DFT results

According to TASK, a Si dangling bond (backed by three O) near the interface of SiO2 on Si(111) (model 2) (1.2 Å into the amorphous SiO2 from interface 1) (remark: one site in one model; one charge is only metastable; a nearby site is lower; a lower state of another sort isn't counted; the same calculation in HSE06 missed its lab check) has a defect level (0/-1) above E_V of silicon of 1.63 eV.